Computed values

Formula; Space group; System; Functional; Remark; Result
CoAl6Si2; P31m; neutral Al-on-Si antisite, 27-atom cell; SCAN+rVV10; -; density of states within about 0.4 eV of the Fermi level 0.254 states/eV per atom
mitrofanovite Pt3Te4; -; Pd_Pt defect (next to 6 Te), 16.7% Pd-doped; r²SCAN+D3(BJ); -; density of states within about 0.4 eV of the Fermi level 0.321 states/eV per atom
Ti2Ir2Au; P4/mbm, No. 127; Pt_Ir defect, substituted fraction x = 1/12; DFT (LDA); -; density of states within about 0.4 eV of the Fermi level 0.635 states/eV per atom
HfIrRhSn; I-4m2, No. 119; Fe_Ir defect, 12.5% Fe-doped; hybrid DFT (HSE06); doubtful: the average over energy may be far from the value at the Fermi level itself, and can even change the other way; density of states within about 0.4 eV of the Fermi level 0.173 states/eV per atom
PdAu2Cu2Zn2; C2/m, No. 12; In_Zn defect, substituted fraction x = 1/8; HSE12s; -; density of states within about 0.4 eV of the Fermi level 0.239 states/eV per atom
Ta5Al; P2/m, No. 10; -; mBEEF; -; density of states within about 0.4 eV of the Fermi level 0.931 states/eV per atom
Ti2Ru3Ga; P4/mmm; neutral Ti vacancy, 24-atom cell; DFT (PBEsol); -; density of states within about 0.4 eV of the Fermi level 0.675 states/eV per atom
ZrTa2AlC2; P6_3/mmc, No. 194; -; HSE12s; -; density of states within about 0.4 eV of the Fermi level 0.243 states/eV per atom
GeSi4C2; Cm, No. 8; Al_Si defect (site 5 of 8), substituted fraction x = 1/24; AM05; -; density of states within about 0.4 eV of the Fermi level 0.202 states/eV per atom
Sr2TaO4; I4/mmm, No. 139; neutral Vac_O defect (next to 1 Ta), supercell size: 35 atoms; hybrid DFT (HSE06); -; density of states within about 0.4 eV of the Fermi level 0.211 states/eV per atom
La2Pt2Ge3; P2_1/m, No. 11; Y_La defect (9-fold site), substituted fraction x = 1/8; DFT (r2SCAN); -; density of states within about 0.4 eV of the Fermi level 0.389 states/eV per atom
NbV3Mo2Al2; C2, No. 5; -; BEEF-vdW; -; "density of states within about 0.4 eV of the Fermi level 1.196 states/eV per atom; energy of mixing from V2MoAl and Nb2MoAl in the Ama2 structure 10.48 meV/atom"
Nb2TiVO8; Imm2, No. 44; S_O defect (site 1 of 4), substituted fraction x = 1/24; hybrid DFT (HSE06); -; "density of states within about 0.4 eV of the Fermi level 0.089 states/eV per atom; spin polarisation near the Fermi level 58.39 %; net spin moment of the cell 9 μB; largest spin moment on one atom 2.084 μB"
CrIr2Ru3; Amm2, No. 38; -; DFT (LDA); -; density of states within about 0.4 eV of the Fermi level 0.851 states/eV per atom
HfWC; P31m; neutral W-on-Hf antisite, 27-atom cell; r²SCAN+SOC; -; density of states within about 0.4 eV of the Fermi level 0.360 states/eV per atom
SrFeRhAs2; I-4m2, No. 119; -; DFT (r2SCAN); -; density of states within about 0.4 eV of the Fermi level 0.460 states/eV per atom
Y3MnAl3Ge2; P-62m, No. 189; neutral Vac_Al defect, supercell size: 27 atoms; DFT (r2SCAN); not the ground state; "density of states within about 0.4 eV of the Fermi level 0.433 states/eV per atom; spin polarisation near the Fermi level -27.70 %; net spin moment of the cell 8.29 μB; largest spin moment on one atom 3.492 μB"
Ti4Si3Ge; P2/m, No. 10; neutral Vac_Ge defect, supercell size: 32 atoms; hybrid DFT (HSE06); -; density of states within about 0.4 eV of the Fermi level 0.447 states/eV per atom
Ru3Ni; P-6m2; Au substituting for Ni, 1 in 9; DFT (PBEsol); -; density of states within about 0.4 eV of the Fermi level 1.002 states/eV per atom
orthorhombic SrCuO2; -; H_O defect (3-fold site), substituted fraction x = 1/16; DFT (r2SCAN); -; density of states within about 0.4 eV of the Fermi level 0.184 states/eV per atom
A15 V3Si; Pm-3n; Ga substituting for Si, 1 in 8; DFT (r2SCAN); -; density of states within about 0.4 eV of the Fermi level 1.185 states/eV per atom
Sc3MnS4; Pm-3m, No. 221; -; DFT (r2SCAN); -; "density of states within about 0.4 eV of the Fermi level 0.430 states/eV per atom; spin polarisation near the Fermi level -31.01 %; shear modulus (Hill average) 56.66 GPa; Young's modulus (Hill average) 143.2 GPa; largest spin moment on one atom 4.219 μB; Poisson's ratio (Hill average) 0.264"
Sc7BiO4S8; I4mm, No. 107; -; r²SCAN+D3(BJ); -; "density of states within about 0.4 eV of the Fermi level 0.101 states/eV per atom; energy of mixing from Bi2OS2 and Sc2OS2 in the P4/nmm structure 40.78 meV/atom"
Fe25Ir2; R3m, No. 160; distant dopant pair; hybrid DFT (HSE06); -; "density of states within about 0.4 eV of the Fermi level 0.499 states/eV per atom; spin polarisation near the Fermi level -52.96 %; largest spin moment on one atom 3.013 μB"